First-principles data

- lammerite (Cu3(AsO4)2) [P21/c]: r2SCAN+U total magnetic moment per atom 0.00 μ_B/atom
- AgNiCo3O8 [C2/m]: r2SCAN+U calculated minimum direct band gap 0.19 eV
- La2ZnSnBi3 [P-4m2]: r2SCAN, with independent particles extinction coefficient κ of the film at a wavelength of 248 nm 2.65, film RI at 248 nm 1.40
- InS [P63/mmc], gap: HSE06: Meep, on r2SCAN+rVV10 with the gap of HSE06 mask's best-focus shift between two pitches 7.3 nm, photomask dense-line image contrast 95.4 %
- Hf4AlSi [I422]: r2SCAN+rVV10 hyperbolic bandwidth 0.00 eV, chroma C* 3, color coordinate L* 73, red–green coordinate a* 2, CIE 1976 colour parameter b* -2, lowest principal plasma energy 2.94 eV
- GaPSe2S2 [P222]: r2SCAN+rVV10 mean atomic volume 26.8 A^3/atom
- Ti5SiSb2 [I4/mcm]: r2SCAN meta-GGA theoretical density 6.14 g/cm^3, energy relative to the most stable decomposition products -35 meV per atom, cohesive energy 4.85 eV atom⁻¹, total density of states (TDOS) at EF 0.79 per eV per atom
- VO [Pmmn], temperature: 300, mass of: O, mass: 32.0: Boltzmann equation in the hybrid HSE06, with O's mass set to 32 (remark: without scattering by spins) b-axis lattice thermal conductivity κ_lat at 300 K with mass substitution on one element (HSE06, phonon BTE) 61.16 W m-1 K-1, κ_lat,c (300 K, BTE, HSE06, mass substitution on one element) 52.41 W m-1 K-1
- V6O13 [Fmmm]: r2SCAN meta-GGA median-to-maximum ratio of the plasma frequencies along the three principal axes 0.29, solar-weighted absorptance of a planar surface 69 %, visible light transmittance of a film 10 nm thick 75 %, −Re(ε)/Im(ε) at a wavelength of 633 nm 0.00, R at 633 nm 32 %, absolute reflectance anisotropy between polarizations at 633 nm 39 points
- Y4SbTe3 [R-3m]: r2SCAN meta-GGA formation energy from the elements -1.52 eV atom⁻¹
- Mg3ZnS4 [I-42m]: r2SCAN meta-GGA max. principal κL (300 K, BTE, r2SCAN) 16.63 W m-1 K-1
- Zn2SiO4 [I-42d], temperature: 300: HSE06 hybrid DFT lattice thermal conductivity (LTC) along the highest-LTC direction, HSE06-BTE, 300 K 12.85 W m-1 K-1, mean phonon thermal conductivity κph at 300 K for isotopically pure material (Boltzmann transport, HSE06) 12.79 W m-1 K-1, four-phonon scattering rate normalized to the total rate for heat-carrying phonons at 300 K (BTE at the HSE06 level) 5.7 %, mean free path above which phonons carry half of the heat at 300 K (Boltzmann transport, HSE06) 105.2 nm, lattice contribution to the a-axis thermal conductivity at 300 K (HSE06 + BTE) 12.29 W m-1 K-1, HSE06 phonon thermal conductivity in the b direction at 300 K from Boltzmann transport theory 12.29 W m-1 K-1